Simulation summary

Formula	System	Functional	Remark	Isotropic component of the ¹⁷⁷Hf hyperfine tensor [MHz]	Dipolar ¹⁷⁷Hf hyperfine coupling constant T (A∥ = a_iso + 2T) [MHz]
ferroelectric orthorhombic hafnia	N(O)–Ta(Hf), charge +1, spin 1/2, on the O site with 3 Hf at a mean 2.10 Å, about C1 symmetry, nucleus: Hf with 6 O at 2.03 to 2.24 Å and 1 N at 2.26 Å, 2.26 Å from the atom with the most spin	HSE06	hardly checked against measurements for such a metal; the electron may be partly the host's own; the isotropic part lacks core polarization	-17.6	-0.38